Computed values

- 1T-vanadium disulfide (P3̄m1, no. 164): DFT (r2SCAN) (remark: the magnetic order is undecided) largest atomic magnetic moment 1.06 μ_B, saturation magnetisation μ_0M_s 0.21 T, Fermi-level spin polarization magnitude 85 %, E(lowest non-FM order) − E(FM) 1.7 meV per magnetic atom
- monoclinic Bi₂₃MoSe₃₀S₆ (Cm, no. 8): r2SCAN+rVV10 (remark: the magnetic order is undecided) largest atomic magnetic moment 1.99 μ_B, saturation magnetisation μ_0M_s 0.02 T, E(lowest non-FM order) − E(FM) 0.0 meV per magnetic atom
- triclinic Ca₁₆AuTi₁₅O₄₈ (P1, no. 1): r2SCANh (remark: the magnetic order is undecided) largest atomic magnetic moment 0.66 μ_B, saturation magnetisation μ_0M_s 0.01 T
- hexagonal Rb₁₂Na₅MoBi₆ (P6̄2m, no. 189): r2SCAN+rVV10 (remark: the magnetic order is undecided) largest atomic magnetic moment 3.69 μ_B, saturation magnetisation μ_0M_s 0.06 T, Fermi-level spin polarization magnitude 66 %, E(lowest non-FM order) − E(FM) -2 meV per magnetic atom
- triclinic La₁₂AgIr₅O₃₆ (P1̄, no. 2): DFT (r2SCAN) largest atomic magnetic moment 1.04 μ_B, saturation magnetisation μ_0M_s 0.00 T, Fermi-level spin polarization magnitude 0.00 %, E(lowest non-FM order) − E(FM) -8 meV per magnetic atom
- MgNi2O4 (P4122): r2SCAN+U largest atomic magnetic moment 1.66 μ_B, saturation magnetisation μ_0M_s 0.34 T, E(lowest non-FM order) − E(FM) 1 meV per magnetic atom
- triclinic CaMn₂Si₄O₁₂ (P1̄, no. 2): r2SCAN+U+rVV10 largest atomic magnetic moment 3.24 μ_B, saturation magnetisation μ_0M_s 0.00 T, E(lowest non-FM order) − E(FM) -49 meV per magnetic atom
- MnFeSi2N4 (Pc): DFT (r2SCAN) largest atomic magnetic moment 3.85 μ_B, saturation magnetisation μ_0M_s 0.14 T, E(lowest non-FM order) − E(FM) -236 meV per magnetic atom
- tetragonal CuAl₂O₄ (copper aluminate) (P4₁22, no. 91): r2SCAN+U largest atomic magnetic moment 0.72 μ_B, saturation magnetisation μ_0M_s 0.00 T, E(lowest non-FM order) − E(FM) -14 meV per magnetic atom
- monoclinic Y₄MnFe₇O₂₀ (P2, no. 3): r2SCAN+U (remark: the magnetic order is undecided) largest atomic magnetic moment 3.75 μ_B, saturation magnetisation μ_0M_s 0.03 T, Fermi-level spin polarization magnitude 8 %, E(lowest non-FM order) − E(FM) -66 meV per magnetic atom
- Sc3Re2Si3 (Cmcm): DFT (r2SCAN) (remark: the magnetic order is undecided) largest atomic magnetic moment 0.21 μ_B, saturation magnetisation μ_0M_s 0.05 T, Fermi-level spin polarization magnitude 8 %, E(lowest non-FM order) − E(FM) 1 meV per magnetic atom
- orthorhombic CoIrN₄I₃ (Cmmm, no. 65): DFT (r2SCAN) largest atomic magnetic moment 2.42 μ_B, saturation magnetisation μ_0M_s 0.00 T, E(lowest non-FM order) − E(FM) -40 meV per magnetic atom
- tetragonal MgCoN (P4₂/mmc, no. 131): DFT (r2SCAN) largest atomic magnetic moment 1.37 μ_B, saturation magnetisation μ_0M_s 0.00 T, Fermi-level spin polarization magnitude 0.00 %, E(lowest non-FM order) − E(FM) -78 meV per magnetic atom
- trigonal NiIr₂O₆ (P321, no. 150): DFT (r2SCAN) largest atomic magnetic moment 1.02 μ_B, saturation magnetisation μ_0M_s 0.22 T, Fermi-level spin polarization magnitude 19 %, E(lowest non-FM order) − E(FM) -20 meV per magnetic atom
- tetragonal KLiMn₂As₂ (P4/nmm, no. 129): DFT (r2SCAN) largest atomic magnetic moment 4.06 μ_B, saturation magnetisation μ_0M_s 0.00 T, E(lowest non-FM order) − E(FM) -395 meV per magnetic atom
- trigonal MnBr₂ (manganese(II) bromide) (P3̄m1, no. 164): r2SCAN+rVV10 largest atomic magnetic moment 4.49 μ_B, saturation magnetisation μ_0M_s 0.00 T, E(lowest non-FM order) − E(FM) -4 meV per magnetic atom [experiment: ordered moment 5 μB (CdI2 type, for Mn)]
- monoclinic CoNi₃GaGe₃ (Pm, no. 6): DFT (r2SCAN) (remark: the magnetic order is undecided) largest atomic magnetic moment 0.92 μ_B, saturation magnetisation μ_0M_s 0.00 T, Fermi-level spin polarization magnitude 0.00 %, E(lowest non-FM order) − E(FM) -0.6 meV per magnetic atom
- rhombohedral CoNi₂ (R3̄m, no. 166): DFT (r2SCAN) largest atomic magnetic moment 2.01 μ_B, saturation magnetisation μ_0M_s 1.22 T, Fermi-level spin polarization magnitude 71 %, E(lowest non-FM order) − E(FM) 31 meV per magnetic atom
- Ru2MnIn (Fm-3m): DFT (r2SCAN) largest atomic magnetic moment 3.43 μ_B, saturation magnetisation μ_0M_s 0.00 T, Fermi-level spin polarization magnitude 0.00 %, E(lowest non-FM order) − E(FM) -32 meV per magnetic atom
- Gd5Si3 (P63/mcm): DFT (r2SCAN) largest atomic magnetic moment 7.32 μ_B, saturation magnetisation μ_0M_s 2.17 T, Fermi-level spin polarization magnitude 92 %, E(lowest non-FM order) − E(FM) 34 meV per magnetic atom
- Co3Ge4 (C2/m): DFT (r2SCAN) largest atomic magnetic moment 1.36 μ_B, saturation magnetisation μ_0M_s 0.00 T, Fermi-level spin polarization magnitude 0.00 %, E(lowest non-FM order) − E(FM) -31 meV per magnetic atom
- orthorhombic V₂Mo₃O₁₂ (P2₁2₁2, no. 18): r2SCAN+U largest atomic magnetic moment 1.42 μ_B, saturation magnetisation μ_0M_s 0.00 T, E(lowest non-FM order) − E(FM) -8 meV per magnetic atom
- monoclinic FeAl₂O₄ (iron aluminate) (Pm, no. 6): r2SCAN+U largest atomic magnetic moment 3.41 μ_B, saturation magnetisation μ_0M_s 0.00 T, E(lowest non-FM order) − E(FM) -17 meV per magnetic atom
- MgIn14TcO24 (P-1): DFT (r2SCAN) (remark: the magnetic order is undecided) largest atomic magnetic moment 1.78 μ_B, saturation magnetisation μ_0M_s 0.07 T, E(lowest non-FM order) − E(FM) 0.0 meV per magnetic atom